DFT results

* TaMn₂Co₃ [Cmmm, orthorhombic], (010) facet, film 18.5 angstroms in thickness: WC magnetic moment 1.52 μB per atom
* Pd4Ag [Immm], (110) surface, 9.0 Å film: N12 computed band gap Eg 0.00 eV
* Al₃P₂As [P4̄m2, tetragonal], Pb incorporated on the Al sublattice (Pb(Al)) (site 4 of 4), 1 out of 24: HSE06 substitution energy E_sub 2.59 eV
* Ni₈P [I4/mmm, tetragonal], Co incorporated on the Ni sublattice (Co(Ni)) (next to 11 Ni and 1 P), 1 out of 24: PBEsol+DMFT largest local d moment surviving at long times in the paramagnet 0.966 μ_B, largest instantaneous d-shell magnetic moment 1.617 μ_B
* LiMnF₄ [P2₁/c, monoclinic], (010) facet, film 9.3 angstroms in thickness: HSE06 surface energy σ 0.33 J/m²
* Mg₂Y₃Sc [P4/mmm, tetragonal]: LDA N(E) within ~0.4 eV of EF 1.405 states/eV per atom
* Ca₂Pd₄AgSb₃ [P4̄m2, tetragonal]: r2SCAN N(E) within ~0.4 eV of EF 0.421 states/eV per atom
* Sc₈As₃PSe₄ [R3̄m, rhombohedral]: SevenNet-0 (machine-learned potential) B0 76 GPa
* In7AlP8 [Fmm2], neutral O interstitial, 32-atom cell, from the pure elements: HSE06 (remark: doubtful: it includes the strain energy of another functional's geometry) formation energy E_f -2.12 eV
* La₂IrRh₃Ga₄ [C222, orthorhombic], Sr incorporated on the La sublattice (Sr(La)), 1 out of 6: r2SCAN N(E) within ~0.4 eV of EF 0.460 states/eV per atom
* Ba₃Hf₂BiO₉ [P3̄, trigonal], Y incorporated on the Ba sublattice (Y(Ba)) (site 2 of 2), 1 out of 9: PBEsol (remark: doubtful: the average over energy may be far from the value at the Fermi level itself, and can even change the other way) N(E) within ~0.4 eV of EF 0.177 states/eV per atom
* Ti₂AlN [P6₃/mmc, hexagonal], Pb incorporated on the Ti sublattice (Pb(Ti)), 25% Pb doping: PBEsol+DMFT largest local d moment surviving at long times in the paramagnet 0.175 μ_B, largest instantaneous d-shell magnetic moment 1.567 μ_B
* Sc₇Co₂Se₂ [Imm2, orthorhombic], vanadium incorporated on the Sc sublattice (next to 3 Se), 1 out of 21: r2SCAN N(E) within ~0.4 eV of EF 0.694 states/eV per atom, DOS spin polarization near EF -8.29 %, net spin magnetisation per cell 0.612 μ_B, max. atomic spin moment ms 2.511 μ_B
* In3GaAl4N8 [P3m1], neutral Li interstitial, 48-atom cell: r2SCAN largest host-atom relaxation distance 0.144 angstrom
* Al2B4SbPAs4 [Cm]: PET-OMAD-S (machine-learned potential) formation enthalpy 0.02 eV per atom
* ordered NbMo₂.₅W₀.₅ [Immm, orthorhombic]: PBEsol speed of sound (longitudinal, polycrystalline) 6.097 km/s, polycrystalline transverse sound velocity 3.209 km/s, Debye temperature from elastic wave velocities 425.3 K
* Mo₂Sn₃Te₁₀ [C2/m, monoclinic]: MACE-MPA-0 (machine-learned potential) (remark: doubtful: it relaxed to a cell whose proportions differ from the given one's by over 8%) volume per atom 30.3 Å³ per atom
* Ta₃W₂Mo₂ [P1̄, triclinic]: PBEsol (remark: without LO-TO splitting) top zone-centre optical mode 229 cm^-1
* HfTaS₂Se₂ [C2/m, monoclinic]: r²SCAN+D3(BJ) formation enthalpy -1.36 eV per atom
* WPd₄ [R3̄m, rhombohedral]: r2SCAN N(E) within ~0.4 eV of EF 1.060 states/eV per atom
* Ca₄InSb [P4/mmm, tetragonal]: PET-MAD-S 1.6 (machine-learned potential) (remark: without LO-TO splitting) top zone-centre optical mode 199 cm^-1
* Nb₅Au [Cmmm, orthorhombic]: vdW-DF3-opt1 N(E) within ~0.2 eV of EF 0.926 states/eV per atom
* Rb₂PdAgF₆ [I4/mmm, tetragonal], neutral F monovacancy (V(F)) (site 1 of 2), 30-atom cell, μi = μi(pure element): PET-MAD-S 1.6 (machine-learned potential) formation energy E_f 3.06 eV
* ordered In₀.₂Al₀.₈As₀.₂Sb₀.₈ [R3m, rhombohedral], neutral Al on the As site (Al(As)), 70-atom simulation cell: r2SCAN (remark: doubtful: the moment doesn't fit the electron count, so bands are partly filled on this k-mesh) computed max. energy gap near EF 0.314 eV, computed electronic gap between occupied and empty levels 0.000 eV
* Rb₂TlInI₄ [P2/m, monoclinic]: B3PW91 computed max. energy gap near EF 3.829 eV, computed electronic gap between occupied and empty levels 3.829 eV
* Cs₃ReO₅ [Cmcm, orthorhombic]: DD-r²SCANH computed max. energy gap near EF 5.813 eV, computed electronic gap between occupied and empty levels 5.813 eV
* Ni₃Si [P6₃/mmc, hexagonal], Al incorporated on the Ni sublattice (Al(Ni)), 1 out of 18: SOGGA11 N(E) within ~0.4 eV of EF 0.650 states/eV per atom
* ordered CdS₀.₂₅Se₀.₅Te₀.₂₅ [I4̄2m, tetragonal], (100) facet, film 12.2 angstroms in thickness: HISS (remark: doubtful: the cell's symmetry or starting geometry may have kept it from a lower structure) conduction band minimum below the vacuum level 3.91 eV
* corundum-type V₂O₃ [R3̄c, rhombohedral], (101̄1) facet, film 4.0 angstroms in thickness: PBEsol+DMFT largest local d moment surviving at long times in the paramagnet 1.472 μ_B, largest instantaneous d-shell magnetic moment 1.980 μ_B
* CaPtGeSi₂ [I4mm, tetragonal], (100) facet, film 12.8 angstroms in thickness: r²SCAN+SOC N(E) within ~0.2 eV of EF 0.332 states/eV per atom
* Mg₃Y₂Co₂ [Cmmm, orthorhombic], (100) facet, film 5.6 angstroms in thickness: HISS (remark: doubtful: it includes the strain energy of another functional's geometry) surface energy σ 1.22 J/m²
* Sc6Sn2O [Fm-3m]: LDA N(E) within ~0.4 eV of EF 1.150 states/eV per atom